a mean-field microkinetic model on optB88-vdW//rev-vdW-DF2 (worse than guessing on published processes) gives thermal-mode ALD Mo on Mo(321) (precursor: MoO$_{2}$Br$_{2}$, co-reactant: H$_{2}$) (doses: 10 Pa for 2 s then 100 Pa for 10 s, with 5 s purges) (remark: this model missed its lab check; every site acts as a step edge in the model; saturation is unsure, as dense layers rebuild the surface; no growth of Mo, with solid MoO2 favoured; that may be false, as this functional puts deposition too far uphill; not yet steady) a net growth per cycle (GPC) of Mo at 200 °C of 0.0069 atoms/nm².